DFT results

According to PBEsol, zinc-blende SiC has an energy relative to the R3m structure of 1.02 meV/atom.